Computed values

Compound; System; Method; Remark; Net Bader charge on the adsorbate [e]; Vacuum level shift on adsorption [eV]
aniline adsorbed on amorphous SiO2 with 4.1 Si-CH3 per nm²; coverage 0.69 per nm², intact; r2SCAN+rVV10; one small patch, and a learned potential made the glass; 0.03; 0.21